DFT results

ferroelectric orthorhombic hafnium(IV) oxide, nearest-neighbor Si_{Hf}–Sc_{Hf} pair, charge 0, spin 1/2, about C1 symmetry, nucleus: Hf with 7 O at 2.05 to 2.37 Å, 3.57 Å from the atom with the most spin; HSE (remark: a lower, rearranged state exists; the electron may be partly the host's own; the isotropic part lacks core polarization); ¹⁷⁷Hf Fermi contact hyperfine interaction -4.07 MHz; ¹⁷⁷Hf anisotropic hyperfine parameter b (A∥ = a + 2b) 0.13 MHz